hexagonal C (0001)/WS₂ (0001) stack / r2SCAN+rVV10 / shortest interfacial contact distance: 3.39 Å / interface dipole barrier: -0.258 eV